Calculated properties

SrCd5 [F-43m] by HSE06 (remark: without LO-TO splitting) -> highest-frequency Γ mode without LO–TO splitting 161 1/cm
TaAuBr6 [R-3] by SevenNet-0 (machine-learned potential) (remark: without LO-TO splitting) -> highest-frequency Γ mode without LO–TO splitting 208 1/cm
ULa6O12 [R-3], biaxial ε∥ = +1.5%, (0001) plane by PBEsol (remark: without LO-TO splitting) -> highest-frequency Γ mode without LO–TO splitting 676 1/cm
FeCo3B4 [Pm] by PET-OMat-S (machine-learned potential) (remark: without LO-TO splitting) -> highest-frequency Γ mode without LO–TO splitting 704 1/cm